formula  case  theory  remark  chlorine–gallium bond distance to the surface [Å]  vertical distance above the highest heavy atom of the adsorbate-free surface [Å]
bare GaN(10-10)  Cl atom (bonded to Ga of the surface) of reacted Cl2 (split into Cl (on N) and Cl (on Ga)), coverage 1.01 per nm²  r²SCAN+rVV10  other products may be lower  2.15  2.2